Simulation summary

With PET-OMat-S (machine-learned potential), we obtain for CdGeN2 (P3m1) (+2% biaxial strain in the (0001) plane) a volume of 14.4 Å³ per atom.
With CHGNet 0.3.0 (machine-learned potential), we obtain for VNbO$_{4}$ (vanadium niobium oxide) (Cmmm, #65) a volume of 11.6 Å³ per atom.